First-principles data

[r2SCAN+rVV10] hexagonal Y₃InN₂ (P6₃/mmc): calculated VBM–CBM gap = 0.00 eV